| Formula | Symmetry | Theory | Net magnetic moment [μB/atom] |
|---|---|---|---|
| trigonal Co2PtAl3 | P3m1, No. 156 | PBEsol | 0.53 |